{"formula": "BiInS3", "sg": "P21/m", "xc": "DD-r²SCANH with spin-orbit coupling", "difference between the lowest direct and fundamental band gaps (E_dir − Eg) in DD-r2SCANH [eV]": 0.10}
{"formula": "Sb2TeBr", "sg": "R-3m", "xc": "HSE06 hybrid DFT", "theoretical smallest direct gap [eV]": 0.28}
{"formula": "Ti2MoTl", "sg": "P4/mmm", "xc": "r2SCAN meta-GGA", "remark": "the magnetic order is undecided", "maximum on-site magnetic moment [μB]": 0.18, "Js [T]": 0.00, "abs(P(EF)) [%]": 0.00, "energy advantage of parallel spin alignment over the best alternative arrangement [meV per magnetic atom]": -2}
{"formula": "C3O6N8", "sg": "P21212", "xc": "r²SCAN+D4", "bulk modulus B [GPa]": 12}
{"formula": "Ag2MgSnS4", "sg": "P-4", "xc": "r2SCAN meta-GGA", "volume per atom [Å3/atom]": 30.6}
{"formula": "RuAsTe", "sg": "P21/c", "xc": "r2SCAN meta-GGA", "crystal density [g/cm3]": 8.44, "ΔE vs. competing phases [meV per atom]": -51, "E_coh [eV atom⁻¹]": 4.28, "experiment": "density 8.58 g/cm³ (arsenopyrite type, 298 K, X-ray density)"}
{"formula": "La3Ni2In3", "sg": "C2/m", "xc": "r²SCAN+DMFT at 600 K with a fixed double counting, paramagnetic", "gap in the paramagnetic DMFT spectral function [eV]": 0.0, "m*/m_band (DMFT)": 1.07, "max. local √⟨m_z²⟩ (DMFT) [μB]": 0.98, "largest screened local moment along one axis from paramagnetic DMFT [μB]": 0.05}
{"formula": "ThNi5", "sg": "P6/mmm", "case": "(11-22) surface", "xc": "r2SCAN meta-GGA", "work function Φ [eV]": 3.91}